rhombohedral Rb₂SnTeO₆ in #146 by r²SCAN -> ρ 5.101 g/cm³, average nearest-neighbor distance ⟨dNN⟩ 2.113 Å, lattice parameter along the a axis 5.467 Å, unit cell dimension c 19.36 Å, average nearest-neighbor distance at the 6-coordinate Rb site 2.895 Å